Within TPSSh, RbNaNb2O6 in Pm (remark: doubtful: the cell's symmetry or starting geometry may have kept it from a lower structure) is found to have a calculated bandgap of 2.53 eV.
Al₃Ir in P2/c, #13 (keeping the AgAl₃ lattice) was studied in HSE06, where its calculated bandgap equals 0.00 eV.
CrHfAs2 in P-3m1 (+1% biaxial strain in the (0001) plane) was studied in LDA, where its calculated bandgap equals 0.00 eV.
Within SCAN, In₂NP in Pmm2, #25 is found to have a calculated bandgap of 0.00 eV.
AtH₂Na₃ in I4/mmm, #139 (-1% biaxial strain parallel to (001)) was studied in HSE06, where its calculated bandgap equals 4.28 eV.
Within MS1, AsRuSb in Pmn2₁, #31 (keeping the NiSbAs lattice) is found to have a calculated bandgap of 0.00 eV.
Experimentally, unstrained ZnS (cubic, F-43m) has a band gap of 3.67 eV (298 K). Within GW (G0W0 from r2SCAN), zinc-blende ZnS in F4̄3m, #216 (-0.8% biaxial strain parallel to (110)) is found to have a calculated bandgap of 3.61 eV.
Al₂B₃N₃P₂ in R3m, #160 was studied in HISS, where its calculated bandgap equals 0.00 eV.